PtSeS [P3m1]
functional: RPA@r2SCAN
energy of mixing from PtS2 and PtSe2 in the P-3m1 structure: 10.27 meV/atom

Pt2Se3S [P-3m1]
functional: DFT-LDA
remark: doubtful: it includes the strain energy of another functional's geometry
energy of mixing from PtS2 and PtSe2 in the P-3m1 structure: 5.539 meV/atom